Simulation summary

Within r²SCAN+rVV10 with HSE06 band edges, HfSiO4(101)/tetragonal ZrO2(100) is found to have a valence offset (film less substrate) of 0.01 eV and a conduction offset (film less substrate) of 1.60 eV.
Within r²SCAN+rVV10 with HSE06 band edges, Cu3TaTe4(110)/ZnCr2O4(110) is found to have a valence offset (film less substrate) of 1.91 eV and a conduction offset (film less substrate) of -0.71 eV.
Within r²SCAN+rVV10 with HSE06 band edges, F-43m YPtSb(110) on P42/mnm SnO2(100) is found to have a valence offset (film less substrate) of 3.43 eV and a conduction offset (film less substrate) of 1.22 eV.
ZnSnAs2(101)/Zn2SnO4(001) [spinel (100)] was studied in r²SCAN+rVV10 with HSE06 band edges, where its valence offset (film less substrate) equals 2.79 eV and its conduction offset (film less substrate) equals 0.62 eV.
Within r²SCAN+rVV10 with dielectric-dependent hybrid r²SCAN band edges, P-4m2 InGaAs2(100) [zincblende (110)] on I-42d CuInSe2(110) (remark: not checked against measurements) is found to have a valence offset (film less substrate) of 0.28 eV and a conduction offset (film less substrate) of 0.10 eV.
Within r²SCAN+rVV10 with HSE06 band edges, Ga2AsP(100) [zincblende (110)]/ZnSnP2(110) (remark: not checked against measurements) is found to have a valence offset (film less substrate) of 0.18 eV and a conduction offset (film less substrate) of 0.22 eV.
Within r²SCAN+rVV10 with HSE06 band edges, Te(10-10)/BeO(11-20) is found to have a valence offset (film less substrate) of 3.74 eV and a conduction offset (film less substrate) of -5.44 eV.
Within r²SCAN+rVV10 with HSE06 band edges, CeO2(110)/orthorhombic BaTiO3(010) is found to have a valence offset (film less substrate) of 0.12 eV and a conduction offset (film less substrate) of 0.08 eV.